DFT-PBEsol gives TcMn4Os5 (P4/mmm) a heat of formation of 0.1 eV per atom.
DFT-r2SCAN predicts that Pt2Au2IrO5 (P4/mbm) has a heat of formation of -0.2 eV per atom.
DFT-r2SCAN gives CrGe2O6 (Fdd2) a heat of formation of -1.9 eV per atom.
r²SCAN+rVV10 gives La4CuP4O (R-3m) a heat of formation of -1.8 eV per atom.
DFT-PBEsol gives Nb5As4 (I4/m) a heat of formation of -0.7 eV per atom.
DFT-r2SCAN gives Ca3HfO5 (C2/m) a heat of formation of -3.4 eV per atom.
DFT-r2SCAN predicts that Y2Zn2O5 (Pc) has a heat of formation of -2.8 eV per atom.
DFT-r2SCAN predicts that ZrMo2N4 (Immm) has a heat of formation of -0.8 eV per atom.
r²SCAN+rVV10 predicts that Mg2Sc2Te5 (Cm) has a heat of formation of -1.2 eV per atom.
r²SCAN+U gives TiIrF5 (P4/mmm) a heat of formation of -2.6 eV per atom.
r²SCAN+rVV10 gives MoGe3P5 (P-1) a heat of formation of -0.1 eV per atom.
DFT-r2SCAN gives WCoB (Pnma) a heat of formation of -0.4 eV per atom.